Computed values

formula  symmetry  case  functional  remark  result
Rh5Ta3  Cmmm  (010) biaxial strain, ε = -1.2%  mBEEF  -  D(E) averaged from about 0.2 eV below to about 0.2 eV above E_F 0.710 states/eV per atom
Cu8Ag  P-31m  +0.5% uniaxial deformation along [1-100]  TM  doubtful: the k-mesh, or the interpolation on it, may be too coarse  D(E) averaged from about 0.2 eV below to about 0.2 eV above E_F 0.271 states/eV per atom
GaRuMn2  P4/mmm  -  WC  not the ground state  D(E) averaged from about 0.2 eV below to about 0.2 eV above E_F 0.911 states/eV per atom; Fermi velocity averaged over the Fermi surface 2.937 10⁵ m/s; degree of spin polarisation around E_F 30.60 %; maximum site-projected spin moment 2.163 μ_B; MAE per atom (> 0 for easy axis) 0.165 meV atom⁻¹; magnetocrystalline anisotropy constant K (K > 0 for an easy axis) 2.084 MJ/m³
AlNi4Zr5  P4/m  -1.6% uniaxial deformation along [110]  DFT-LDA  -  D(E) averaged from about 0.2 eV below to about 0.2 eV above E_F 0.722 states/eV per atom
Ni3Hf3Ge2Si  P-62m  -  DFT-LDA  -  D(E) averaged from about 0.2 eV below to about 0.2 eV above E_F 0.508 states/eV per atom
HfTi3C2N2  Pmmm  +1% biaxial strain in the (001) plane  MS2  -  D(E) averaged from about 0.2 eV below to about 0.2 eV above E_F 0.287 states/eV per atom
Pd2Rh2SbAs  P4mm  +2% uniaxial deformation along [110]  DFT (r2SCAN)  -  D(E) averaged from about 0.2 eV below to about 0.2 eV above E_F 0.151 states/eV per atom; energy difference ΔE with respect to the unstrained lattice 3.339 meV atom⁻¹; σ (uniaxial, tension positive) 3.128 GPa
YInSe2  C2/c  -  DFT (r2SCAN)  -  D(E) averaged from about 0.2 eV below to about 0.2 eV above E_F 0.291 states/eV per atom